## Sc6As5Se (space group C2/m), (010) slab, film thickness 17.2 Å
DFT (r2SCAN) results
average nearest-neighbor distance ⟨d_NN⟩: 2.682 Å
separation of the film's two opposite outermost atomic planes: 15.71 Å
separation of the closest pair of atoms: 2.592 Å

## scheelite-type BaMoO4 (space group I41/a), Rh substituting for Mo, 1 in 4
DFT-PBEsol results
unit-cell edge length a: 5.566 Å
length of lattice vector c: 12.68 Å
⟨d_NN⟩ (dopant site, 4-fold coordination): 1.787 Å
change in cell volume per atom: 0.079 %

## Co2PdNi (space group P-6m2), (11-20) slab, film thickness 5.1 Å
DFT (r2SCAN) results
specific surface energy: 2.01 J/m2

## La3Si2C2 (space group I4/mmm), (100) slab, film thickness 7.6 Å
PET-OMat-S (machine-learned potential) results
specific surface energy: 0.91 J/m2

## LuPtSn (space group P31m), neutral missing lutetium atom, periodic cell with 27 atoms
r²SCAN+D3(BJ)-ATM+SOC results
D(E) averaged from about 0.4 eV below to about 0.4 eV above E_F: 0.417 states/eV per atom

## InGa4BP6 (space group P1)
hybrid DFT (HSE06) results
calculated largest gap near E_F: 1.347 eV
calculated electronic gap between occupied and empty levels: 1.347 eV

## Au2Ga2Sb (space group P63/mmc), (0001) surface, 12.8 Å film
r²SCAN+SOC results
D(E) averaged from about 0.2 eV below to about 0.2 eV above E_F: 0.320 states/eV per atom

## Ti3Ga2N (space group P4132), (001) surface, 5.1 Å film
DFT-PBEsol results
D(E) averaged from about 0.2 eV below to about 0.2 eV above E_F: 0.895 states/eV per atom